Simulation summary

Within Meep, on r2SCAN+U with the gap of HSE06, cubic CaCu3O12Sn4 [Im-3] (gap: HSE06, wavelength: 289, period: 117, width: 35, height: 175) is found to have a wire-grid polarizer extinction ratio at 289 nm of 9.6 dB and a wire-grid polarizer transmittance at 289 nm of 71 %.